{"compound": "the reaction AlH2Cl* → AlHCl* + H* on Al/Ru-terminated RuAl(110)", "method": "harmonic transition-state theory on optB88-vdW//rev-vdW-DF2", "remark": "the same calculation in rev-vdW-DF2 missed its lab check on barriers", "log10(kf/s⁻¹) at 200 °C": 12.4, "log10(kf/s⁻¹) at 300 °C": 12.6, "log10(kf/s⁻¹) at 400 °C": 12.7, "log10 of the reaction probability per gas-surface collision at 300 °C": 0.0}